Computed values

LAK on r²SCAN geometries gives an O atom (bonded to 2 In and 2 Ga at 1.86 to 2.39 Å) in a-InGaO (In:Ga = 2:1) (no defects, quench #4) (remark: such values missed their lab check; a learned potential made the glass) a ¹⁷O QCC (C_Q) of -3.61 MHz.
optB88-vdW//rev-vdW-DF2 predicts that the elementary step SiH₃Cl* → SiH₃* + Cl* on the Si termination of Mo₃Si(110) at 5.9 nm⁻² I precoverage (in-plane cell area 1.35 nm²) (remark: the same calculation in rev-vdW-DF2 missed its lab check on clean surfaces' barriers; an adsorbed state may be short-lived) has an activation energy of the reverse reaction from the separately adsorbed products of 0.21 eV.
HSE06 band edges on the r²SCAN+rVV10 line-up predicts that a zero-bias junction of FE Hf₀.₅Zr₀.₅O₂(001) (Pca2_1) with O-terminated IrO₂(100) on both sides (8 cation planes thick, ordered alloy, rutile IrO2 strained to fit the film, abrupt single-domain model, polarization counted from cubic fluorite, with 1 O removed for each outermost cation at its top interface, polarized away from the top interface) (remark: this method missed its lab check; an electrode reconstructed) has an electron Schottky barrier height with polarization pointing away from the interface of 2.81 eV, a Φn (P pointing toward the interface) of 1.92 eV, a Φp (P pointing away from the interface) of 2.93 eV and an EF − EV at the interface that the polarisation points towards of 3.81 eV.
RPBE//rev-vdW-DF2 predicts that Cl loss from adsorbed AlCl₃ to give AlCl₂* and Cl* on the Al/Sc termination of Al₃Sc(111) after preadsorption of 5.2 I atoms nm⁻² (in-plane cell area 1.16 nm²) (remark: the saddle has no imaginary mode on a rigid slab; the layer rearranges into a higher form than its reference, and a lower one may exist; any barrier to entering the layer is left out) has a TS energy vs. gas-phase reactant of 0.82 eV.
r²SCAN with semicore states predicts that an O atom (bonded to 4 In at 2.15 to 2.22 Å) in amorphous In-Ga-Zn oxide (In:Ga:Zn = 5:1:3) (defect-free, quenched sample 5) (remark: such values missed their lab check; a learned potential made the glass) has a ¹⁷O QCC (C_Q) of 3.43 MHz.
rev-vdW-DF2 predicts that Ta_Si in ScSi(010) (Sc-terminated, site depth 5.4 Å) (c shortest, b longest axis (c < a < b)) (remark: run without spin, though it may be magnetic) has a height h of Ta above the top atoms of the bare surface of -5.24 angstrom, a displacement Δr of Ta from its nominal lattice site of 0.15 angstrom, a r(Ta–nearest Si) of 2.55 angstrom, a r(Ta–nearest Sc) of 2.80 angstrom, a Bader net atomic charge Q(Ta) of -0.97 e and a largest atomic displacement in the host lattice of 0.20 angstrom.
LAK on r²SCAN geometries gives an O atom (bonded to 2 In and 1 Zn; to 2 In and 2 Zn without the defect; 3.93 Å from the defect) at an O vacancy (charge 0; the missing O was bonded to 2 In and 1 Zn; nearest metals Zn at 1.6 Å, In at 1.7 Å, In at 1.8 Å, In at 3.3 Å and Zn at 3.6 Å) in amorphous In-Zn oxide (In:Zn = 1:2) (remark: such values missed their lab check; a learned potential made the glass) a ¹⁷O QCC (C_Q) of 4.00 MHz.
r²SCAN with a full core hole gives an O atom (neighbours In at 2.17 Å (which has 5 O), In at 2.19 Å (6 O), In at 2.26 Å (5 O), In at 2.28 Å (5 O)) in a-InZnO (In:Zn = 5:1) (undefected host, quenched structure no. 1, broadening width 1 eV, energies corrected to reproduce the experimental peak in ZnO) (remark: such values missed their lab check; a learned potential made the glass) a leading-edge position of the O K-edge XAS at σ_abs = 0.25 Mb of 531.34 eV, a spectral centroid Ec of the oxygen K-edge absorption in the range 528 to 548 eV of 538.15 eV, a photon energy of the 1st of 4 absorption maxima at the oxygen K edge of 532.8 eV, an O K-edge NEXAFS peak energy (2nd peak out of 4) of 537.0 eV, an energy of the 3rd of 4 peaks in the O K-edge XAS spectrum of 539.7 eV and a position of the 4th of 4 absorption peaks at the O K edge of 543.5 eV.